Calculated properties

With transition-state theory on rev-vdW-DF2 with r²SCAN+rVV10's prefactor, we obtain for an isolated Bi adatom on a 1T-PtSe2 monolayer (remark: the same calculation in r2SCAN+rVV10 missed its lab check on barriers; assumes that the spin changes freely along the path) an adatom hop rate per path along the easy diffusion direction at 25 °C of 2.6e+10 s⁻¹ and an adatom hop rate per path along the easy diffusion direction at 100 °C of 6.7e+10 s⁻¹.